Computed values

When ordered Zr₀.₁₂₅Ti₀.₈₇₅N (Fm-3m) is calculated with DFT (r2SCAN), the phonon cutoff energy is 82 meV.

We ran DFT (r2SCAN) on ScAg2Al (Fm-3m) and found that its phonon cutoff energy is 31 meV.

We ran DFT (r2SCAN) on Y₃AlN (Pm-3m) and found that its phonon cutoff energy is 58 meV.

When Y2Mg2Ru (I4/mmm) is calculated with DFT (r2SCAN), the phonon cutoff energy is 30 meV.

When Zr₄InSnC₂ (P-6m2) is calculated with PBEsol+SOC, the phonon cutoff energy is 73 meV.

When LaPdSi (I4₁md) is calculated with DFT (r2SCAN), the phonon cutoff energy is 39 meV.

We ran PBEsol+SOC on Hf₂GaC (P6₃/mmc) and found that its phonon cutoff energy is 80 meV.

When AgTi3S6 (P-31c) is calculated with DFT (r2SCAN), the phonon cutoff energy is 52 meV.

When Li₂Nd₂Si₃ (Cmcm) is calculated with DFT (r2SCAN), the phonon cutoff energy is 59 meV.

When Nb₂Te (P4/nmm) is calculated with DFT (r2SCAN), the phonon cutoff energy is 30 meV.

When TaMoN (P4/nmm) is calculated with DFT (r2SCAN), the phonon cutoff energy is 76 meV.

We ran DFT (r2SCAN) on CuAl2-type Ta₂Ni and found that its phonon cutoff energy is 43 meV.

We ran DFT (r2SCAN) on LaCoAl₄ (Pmma) and found that its phonon cutoff energy is 56 meV.

We ran PBEsol on HSE06 bands on free carriers (electrons) in alpha-aluminium fluoride and found that its phonon cutoff energy is 101 meV.

We ran PBEsol+SOC on α-diplatinum silicide and found that its phonon cutoff energy is 54 meV.

We ran DFT (r2SCAN) on Ba2PtIrN2 (Pmmm) and found that its phonon cutoff energy is 100 meV.